Calculated properties

compound & symmetry & theory & result \\
\hline
RbYCuBr6 & P1 & r2SCAN+rVV10 & electron DOS mass mde 10 m_e; 300 K effective density of conduction-band states NC 8.1e+20 cm^-3; CB1–CB2 separation within the CBM spin channel 3.26 eV; hole eff. mass 11 m_e; hole density-of-states effective mass 7.2 m_e; valence band effective density of states Nv at 300 K 4.9e+20 cm^-3 \\
Sr2Pt3Zn4Al & P-4m2 & r²SCAN & density of electronic states at εF 0.40 per eV per atom \\